Computed values

- Nb-doped polar orthorhombic (Pca2_1) ZrO2 with Nb on 12.5% of the cation sites and compensating vacancies on 3.12% of the cation sites, σ = 0, one Zr27Nb4O64 SQS supercell, coherent polarization reversal with polar/spacer layer exchange: PBEsol (remark: the same calculation in r2SCAN+rVV10 missed its lab check; real films switch at far lower fields) intrinsic coercive field from the path's steepest slope (forward) 9.9 MV/cm, intrinsic coercive field from the path's steepest slope (backward) 6.9 MV/cm
- MoAl5 (space group R-3c): r²SCAN + SOC + Boltzmann transport (remark: the same calculation in r2SCAN missed its lab check) phonon-limited resistivity at 373 K (along a) 26.3 μΩ cm, phonon-limited resistivity at 373 K (along c) 26.1 μΩ cm, phonon-limited resistivity at 373 K (averaged over directions) 26.2 μΩ cm
- beta-Si3N4, La at the Si position (La(Si)), charge state -1, La relaxed off-center, resembling an interstitial–vacancy pair: r²SCAN distance from La to N (the 5th nearest N among the neighbors of La and of its starting site) 3.97 Å, stretching force constant between La and N (the 5th nearest N among the neighbors of La and of its starting site) -0.6 eV/Å²
- non-crystalline In-Ga oxide of metal composition In:Ga = 3:1, Ga atom (bonded to 4 O; 3.91 Å from the defect) at interstitial H (charge -1; as H on metal; nearest metals In at 1.8 Å, In at 1.9 Å, Ga at 3.1 Å, In at 3.2 Å and In at 3.4 Å): r²SCAN (remark: not checked against measurements; a learned potential made the glass; usually not the lowest form at this charge; includes a lasting rearrangement of the glass; without the cell's charged background, about 0.2 eV higher per unit of positive charge; with the core hole its sign may differ) initial-state Ga 1s binding-energy shift (relative to its element's mean in the defect-free film) -0.20 eV, initial-state Ga 1s binding-energy shift (relative to the same atom without the defect) -0.25 eV
- gaseous Et2O, name: diethyl ether: binary-encounter-Bethe (BEB) theory on Hartree-Fock orbitals with an ωB97M-V threshold (remark: not checked against measurements) electron-impact ionization rate coefficient (Maxwellian electrons, kT = 2 eV) 1.8e-16 m³/s, electron-impact ionization rate coefficient (Maxwellian electrons, kT = 3 eV) 1.6e-15 m³/s, electron-impact ionization rate coefficient (Maxwellian electrons, kT = 5 eV) 1.2e-14 m³/s, electron-impact ionization rate coefficient (Maxwellian electrons, kT = 10 eV) 7.4e-14 m³/s
- TiN (space group Fm-3m), under a constant hydrostatic pressure of 8 GPa, in tension along [100], other stresses relaxed, stress and strain counted from the hydrostatic state: r²SCAN (remark: past the first instability in r2SCAN) shortest Ti-N distance (among the unstrained crystal's neighbours, at the highest stress) 2.05 Å, longest Ti-N distance (among the unstrained crystal's neighbours, at the highest stress) 2.41 Å
- monoclinic (P21/c) HfO2 with Y on 12.5% of the cation sites and compensating vacancies on 3.12% of the O sites, with the dopants clustered on neighbouring sites, variable-cell relaxation to zero stress, Hf28Y4O62 supercell: LDA (remark: not checked against measurements) mean optical permittivity 4.82
- gas-phase dissociative electron attachment e⁻ + SiH3(NMe2) → SiH2(NMe2) + H⁻: ωB97M-V//ωB97X-D3(BJ) (remark: not checked against measurements) thermochemical threshold energy at 0 K 3.02 eV
- N_O defect in amorphous Ga2O3, at the oxygen site whose three bonds to gallium measured 1.83, 1.93 and 1.95 Å before defect formation: HSE06 (relaxed in HSE06) (remark: a learned potential made the glass; not checked against measurements, and a related check on crystals missed; one site in one model) effective correlation energy U -0.45 eV
- surface reaction C2H5* + O* ⟶ CH3CH* + OH* on the Ru(0001) slab: RPBE//rev-vdW-DF2 (remark: not checked against measurements) reaction energy (each species adsorbed separately) 0.28 eV
- isolated neutral B–La atom pair, lowest unrestricted SCF solution located: scalar-relativistic r²SCAN net number of unpaired spins (2 Å apart) 2
- HfO2 (T phase, P42/nmc symmetry), epitaxially strained to the (001) plane of the polar phase at +1% biaxial strain, in its own lowest-energy orientation: PBEsol (remark: the same calculation in r2SCAN+rVV10 missed its lab check; linear only in small fields; functionals disagree widely) mean static permittivity (at fixed strain) 199.3, static permittivity normal to the film (at fixed strain, with its fourfold axis in the film's plane) 263.0, lowest principal static permittivity (at fixed strain) 17.4, middle principal static permittivity (at fixed strain) 262.9, highest principal static permittivity (at fixed strain) 317.6
- a 4-atom Rh cluster on α-cristobalite SiO2(101) with 4.9 single silanols per nm², lowest form found, unreacted with the surface: rev-vdW-DF2 (remark: the same calculation in r2SCAN+rVV10 missed its lab check; may include a change of the surface itself; rests on an intact structure that is metastable against reacting with the surface) binding energy per atom against isolated adatoms (positive if bound) 1.74 eV, energy to detach one atom as an isolated adatom 2.79 eV, energy per atom relative to the bulk metal 2.94 eV, binding energy per atom against free atoms (positive if bound) 3.17 eV, energy to split into adsorbed clusters of 2 and 2 atoms 3.72 eV
- gas-phase dissociation 2-C5F8 → CF3CCCF2 + CF3, parent molecule: octafluoro-2-pentyne: B2GP-PLYP-D3(BJ)//ωB97X-D3(BJ) (remark: not checked against measurements) bond dissociation energy at 0 K 3.56 eV
- aqueous [Zr(C2H5O7P2)(OH)(H2O)4] complex, dodecahedral, singlet, ligand bound by 3 phosphoryl O, protonated at alcohol O and phosphoryl O; ligand, in any protonation state: 1-hydroxyethane-1,1-diphosphonate: ωB97M-V/SMD//B3LYP-D4 with no outer waters lowest Wiberg bond order from Zr to the ligand's phosphoryl O 0.41, highest Wiberg bond order from Zr to the ligand's phosphoryl O 0.54, Wiberg bond order from Zr to hydroxide 0.86, lowest Wiberg bond order from Zr to water 0.32, highest Wiberg bond order from Zr to water 0.33
- the gas-phase ligand exchange HfI4 + AlCl3 → HfClI3 + AlCl2I: PBE0-D3(BJ)//ωB97X-D3(BJ) (remark: not checked against measurements) reaction enthalpy at 298 K -4.3 kJ/mol
- diamond cubic Si (space group Fd-3m), Pt on Si's site, charge -1, spin 1/2, about C1 symmetry, nucleus: Si with 1 Pt at 2.34 Å and 3 Si at 2.34 to 2.38 Å, 2.34 Å from the atom with the most spin: PBEsol on HSE06 geometries (remark: not the lowest state that a search found; the ground state is unsure; rough, as it's sensitive to the k-mesh; the isotropic part lacks core polarization) isotropic ²⁹Si hyperfine coupling a -52.9 MHz, axial ²⁹Si hyperfine coupling b (A∥ = a + 2b) -13.0 MHz
- gaseous IrCp(CO)(NH3), name: ammine(carbonyl)(cyclopentadienyl)iridium: ωB97X-D3(BJ) Hirshfeld charge on the Ir atom -0.03 e, Hirshfeld charge on the cyclopentadienyl ligand -0.09 e, Hirshfeld charge on the carbonyl ligand -0.18 e, Hirshfeld charge on the ammine ligand 0.29 e
- dissociation of adsorbed cyclo[CCCCHCH(O)CH] into cyclo[CCCCCH(O)CH]* and H* on Mo(110): harmonic transition-state theory on rev-vdW-DF2 (remark: this method missed its lab check on barriers) log10 of the forward rate constant in s⁻¹ (200 °C) 6.4, log10 of the forward rate constant in s⁻¹ (300 °C) 7.5, log10 of the forward rate constant in s⁻¹ (400 °C) 8.4, log10 of the backward rate constant in s⁻¹ (300 °C, per site at unit coverages) 5.0
- the reaction CH2C(CH2)NCH* → CH2C(CH2)N* + CH* on Si-terminated CoSi2(111): RPBE//rev-vdW-DF2 activation barrier from the adsorbed reactant 0.87 eV
- amorphous InGaZnO4 generated with a cooling rate of 3 K/ps, O atom (bonded to 3 In and 1 Zn; 3.43 Å from the defect) at an O vacancy (charge +2; the missing O was bonded to 1 In and 2 Ga; nearest metals Ga at 2.2 Å, In at 2.5 Å, Ga at 2.7 Å, Ga at 3.2 Å and In at 3.7 Å): r²SCAN (remark: not checked against measurements; a learned potential made the glass; includes a lasting rearrangement of the glass; without the cell's charged background, about 0.2 eV higher per unit of positive charge; with the core hole its sign may differ) initial-state O 1s binding-energy shift (relative to its element's mean in the defect-free film) 0.31 eV, initial-state O 1s binding-energy shift (relative to the same atom without the defect) 0.15 eV
- AlN, H at an interstitial site (H(i)), charge state -1, free-carrier scattering neglected, defect concentration 1 × 10²⁰ cm⁻³, directionally averaged: PBEsol (partly with r²SCAN force constants) + T-matrix and Boltzmann transport (remark: the same calculation in r2SCAN missed its lab check on dopants that give free carriers; the defect's scattering is probably a little low) lattice thermal conductivity at 200 K 414 W/(m K), lattice thermal conductivity at 400 K 168 W/(m K), lattice thermal conductivity at 600 K 106 W/(m K)
- fcc Cu Σ5 (110)/(7-10)[001] ATGB: RPBE (remark: not checked against measurements; the cut leaves faces that lie above the crystal's plain ones) work of separation 1.97 J/m²
- stepped H-terminated 4H-SiC(0001) surface with bilayer-high steps, reaction H(g) + H* → H2(g) (abstraction by a radical) at a surface C atom at a step's edge, 2.62 nm² simulation cell: RPBE//r²SCAN+rVV10 (remark: r2SCAN+rVV10 missed its lab check on barriers) activation barrier (from the adsorbed state) 0.17 eV, transition-state energy (relative to the separated reactants) 0.26 eV, reverse barrier (from the adsorbed products) 0.54 eV, overall barrier (largest rise from any state to a later one, desorption included) 0.26 eV